DFT results

crystal, symmetry, case, functional, remark, result
Si_(1−x)Ge_x (x = 5%) doped with 10^16.1 cm⁻³ In and grown at 700 °C, -, -, "HSE with exchange set by host (25% Si, 33% Ge)", an upper limit, compensating charge density (log10 of the value in cm⁻³) 12
"neutral OV center in 3C-SiC with a back C atom under (−1, +1, +0.5)% strain", -, -, ΔSCF r2SCAN, -, photon energy of the ZPL 1.018 eV
BaNi2Al9, P6/mmm, -, r²SCAN, -, calculated E_gap 0.00 eV
kyawthuite (bismuth antimonate), -, -, "r2SCAN+D4, averaged at 300 K", -, average hole effective mass 2.89 m0
Ge-doped GaAs (1×10¹³ cm⁻³) under +0.45% strain, -, -, effective-mass theory with HSE06 parameters and dopant level, -, E_B 27.4 meV; √⟨r²⟩ 3.52 nm
K₃HfBeP₃, #31, spin-restricted, r2SCAN+rVV10, -, calculated E_gap 1.11 eV
(0001)-oriented Ba₃MgS₃Cl₂ surface, #193, -, r2SCAN+rVV10, -, E_surf 0.40 J m-2
Na4SiO4, C2/c, start: r²SCAN, GW (G0W0 from r2SCAN), -, calculated E_gap 6.55 eV